r2SCAN+rVV10 gives a single W adatom on a single pseudomorphic layer of Ag on Ru(0001) (remark: the adatom is metastable, as it's lower once it enters or rearranges the surface; the added element's arrangement is assumed) a closest Ag separation at the energetically most favourable adsorption site of 2.75 angstrom, an adatom z coordinate at its ground-state site, with the clean surface's topmost atom at z = 0 of 2.21 angstrom, a Bader charge q in the most favorable site of 0.29 e and an unsigned Hirshfeld spin moment of the adatom in its ground-state adsorption site of 4.26 μ_B.
r2SCAN+rVV10 predicts that a single F adatom on Ag(111) has a closest Ag separation at the energetically most favourable adsorption site of 2.30 angstrom, an adatom z coordinate at its ground-state site, with the clean surface's topmost atom at z = 0 of 1.50 angstrom, a Bader charge q in the most favorable site of -0.72 e, an unsigned Hirshfeld spin moment of the adatom in its ground-state adsorption site of 0.00 μ_B and a hcp−fcc hollow-site energy difference of 0.028 eV.